compound & symmetry & case & method & lattice thermal conductivity (κ_xx + κ_yy + κ_zz)/3 at 300 K [W/(m·K)] & κ_lat ⊥ c at 300 K [W/(m·K)] & κ_ph ∥ c at 300 K [W/(m·K)] & isotropic average of the lattice thermal conductivity tensor at 300 K in the absence of isotopic disorder [W/(m·K)] & observed \\
\hline
wurtzite AlN & P63mc & -3% uniaxial strain along [1-100] & PET-MAD-S 1.6 (machine-learned potential) & 298.4 & 302.6 & 289.8 & 298.7 & unstrained AlN (P63mc): thermal conductivity 260 W/(m K) (substrate ceramic), thermal conductivity 180 W/(m K) (ceramic, sintered); unstrained AlN (wurtzite, P63mc): thermal conductivity 180 W/(m K) (ceramic) \\